Simulation summary

[r2SCAN+rVV10] orthorhombic InSr3As3 [Pnma]: smallest principal effective mass of holes = 0.26 m_0, hole effective mass in the heaviest direction = 1.26 m_0, density of states effective mass of holes mdh = 0.67 m_0, vertical energy spacing from the valence band edge to the next band below = 0.06 eV, minimum energy spacing between the highest and second-highest valence bands near the band edge = 0.01 eV, abs(Ev↑ − Ev↓) = 0.00 eV